{"formula": "Ru4Al3In9", "sg": "P1", "case": "-1.2% biaxial strain in the (001) plane", "xc": "SevenNet-l3i5 (machine-learned potential)", "remark": "without LO-TO splitting", "highest zone-center phonon [cm⁻¹]": 352}
{"formula": "RuTiCN", "sg": "Amm2, No. 38", "xc": "PET-OMat-S (machine-learned potential)", "remark": "without LO-TO splitting", "highest zone-center phonon [cm⁻¹]": 648}
{"formula": "YIrAl4Si2", "sg": "P4/mmm, No. 123", "xc": "PBEsol", "remark": "without LO-TO splitting", "highest zone-center phonon [cm⁻¹]": 475}
{"formula": "K2Li2PtO4", "sg": "C2/m, No. 12", "xc": "PBEsol", "remark": "without LO-TO splitting", "highest zone-center phonon [cm⁻¹]": 704}
{"formula": "ScInGaN3", "sg": "P3m1", "case": "at 3 GPa", "xc": "PBEsol", "remark": "without LO-TO splitting", "highest zone-center phonon [cm⁻¹]": 628}
{"formula": "YCo2BSi", "sg": "I4mm, No. 107", "xc": "SevenNet-l3i5 (machine-learned potential)", "remark": "without LO-TO splitting", "highest zone-center phonon [cm⁻¹]": 439}
{"formula": "B2Cl3I3", "sg": "Pm", "case": "at 4.5 GPa", "xc": "r2SCAN+D3(BJ)", "remark": "without LO-TO splitting", "highest zone-center phonon [cm⁻¹]": 916}
{"formula": "SrPtZnAl2", "sg": "I4mm, No. 107", "xc": "PBEsol", "remark": "without LO-TO splitting", "highest zone-center phonon [cm⁻¹]": 301}
{"formula": "Fr2CuCl5", "sg": "P4/mmm", "xc": "HSE06", "remark": "without LO-TO splitting", "highest zone-center phonon [cm⁻¹]": 299}
{"formula": "LiVF6", "sg": "C2/m", "case": "+2.4% uniaxial strain along [001]", "xc": "r2SCAN+D3(BJ)", "remark": "without LO-TO splitting", "highest zone-center phonon [cm⁻¹]": 691}
{"formula": "Rb3LuBrCl5", "sg": "P1", "xc": "r2SCAN", "remark": "without LO-TO splitting", "highest zone-center phonon [cm⁻¹]": 268}
{"formula": "HfScB4", "sg": "P6/mmm, No. 191", "xc": "HSE06", "remark": "without LO-TO splitting", "highest zone-center phonon [cm⁻¹]": 848}
{"formula": "PNO2F6", "sg": "C2/m, No. 12", "case": "at 3 gigapascals", "xc": "HSE06+D3", "remark": "without LO-TO splitting", "highest zone-center phonon [cm⁻¹]": 2603}
{"formula": "KLa2NbO6", "sg": "C2/m", "case": "+1.5% biaxial strain in the (010) plane", "xc": "PBEsol", "remark": "without LO-TO splitting", "highest zone-center phonon [cm⁻¹]": 771}
{"formula": "TiNbSi4C6", "sg": "Pmm2, No. 25", "xc": "MACE-MPA-0 (machine-learned potential)", "remark": "without LO-TO splitting", "highest zone-center phonon [cm⁻¹]": 767}
{"formula": "diamond (C)", "case": "-1.5% (110) biaxial strain", "xc": "r2SCAN", "remark": "without LO-TO splitting", "highest zone-center phonon [cm⁻¹]": 1381, "lab value": "unstrained C (diamond, Fd-3m): highest zone-centre phonon 1332 cm⁻¹ (single crystal, T2g, Raman)"}
{"formula": "Rh2PtGa", "sg": "P4/mmm, No. 123", "xc": "PBEsol", "remark": "without LO-TO splitting", "highest zone-center phonon [cm⁻¹]": 225}
{"formula": "TiCu2Al", "sg": "F-43m, No. 216", "xc": "SevenNet-0 (machine-learned potential)", "remark": "without LO-TO splitting", "highest zone-center phonon [cm⁻¹]": 289}
{"formula": "CGeSi4", "sg": "P3m1, No. 156", "xc": "PBEsol", "remark": "without LO-TO splitting", "highest zone-center phonon [cm⁻¹]": 729}
{"formula": "V6NiPt", "sg": "Pm-3, No. 200", "xc": "HSE06", "remark": "without LO-TO splitting", "highest zone-center phonon [cm⁻¹]": 294}
{"formula": "HfTiGe", "sg": "I4/mmm, No. 139", "xc": "HSE12s", "remark": "without LO-TO splitting", "highest zone-center phonon [cm⁻¹]": 348}
{"formula": "Sc2AlN3", "sg": "I4/mmm, No. 139", "case": "at 3 gigapascals", "xc": "PET-MAD-S 1.6+D3(BJ) (machine-learned potential)", "remark": "without LO-TO splitting", "highest zone-center phonon [cm⁻¹]": 753}
{"formula": "Pb2Si3", "sg": "R-3m, No. 166", "xc": "r2SCAN", "remark": "without LO-TO splitting", "highest zone-center phonon [cm⁻¹]": 464}
{"formula": "ordered In0.4Al0.6P", "sg": "I-4m2, No. 119", "xc": "r2SCAN", "remark": "without LO-TO splitting", "highest zone-center phonon [cm⁻¹]": 457}